First-principles data

C10H10O4 (P-1) was studied in r²SCAN+rVV10 shifted to the HSE06 gap, where its onset of direct absorption at 1 per μm equals 6.01 eV, its calculated onset above band gap equals 0.04 eV, its onset of direct absorption at 10 per μm equals 6.50 eV, its direct absorption at 589 nm equals 0.00 per μm and its efficiency of an ideal solar cell 0.5 μm thick by direct absorption equals 0.0 %. Pa2RhTl3Se6 (C2/m) was studied in r²SCAN+rVV10, where its magnetic moment equals 0.14 μB per atom. Within r²SCAN+U+rVV10 shifted to the HSE06 gap, CoCs3Cl7 (P21/c) is found to have a refractive index at 589 nm (nearly perpendicular to the bc plane) of 1.94, a refractive index at 589 nm (at 5° from c) of 2.48 and a refractive index at 589 nm (along b) of 3.37. SnMnO3 (C2/c) was studied in r²SCAN+U shifted to the HSE06 gap, where its refractive index at long wavelengths equals 1.92, its electronic permittivity equals 3.69, its refractive index at 589 nm equals 1.97, its birefringence at long wavelengths equals 0.027, its birefringence at 589 nm equals 0.031 and its onset of direct absorption at 1 per μm equals 3.20 eV. Within r2SCAN meta-GGA, Ta3WIr4 (Pmmm) is found to have a volume of 15.6 Å³ per atom. Within r²SCAN+rVV10 shifted to the HSE06 gap, UIn2Cl4F2 (C2/m) is found to have an onset of direct absorption at 1 per μm of 4.52 eV, a calculated onset above band gap of 1.10 eV, an onset of direct absorption at 10 per μm of 5.02 eV, a direct absorption at 589 nm of 0.00 per μm and an efficiency of an ideal solar cell 0.5 μm thick by direct absorption of 0.4 %. Ga2PdZr2 (P4/mbm) was studied in r2SCAN meta-GGA, where its mean Bader basin volume (Zr) equals 15.6 Å³, its mean Bader basin volume (Pd) equals 22.6 Å³ and its mean Bader basin volume (Ga) equals 18.0 Å³. YAuTe2 (R3m) was studied in r²SCAN+rVV10, where its electron mass (in the ab plane) equals 0.59 m_e and its electron mass (along c) equals 0.33 m_e.